compound	symmetry	theory	mean density of states in a window of roughly ±0.2 eV centred on EF [states/eV per atom]
Mg4IrCuIn2	#187	optB88-vdW	0.373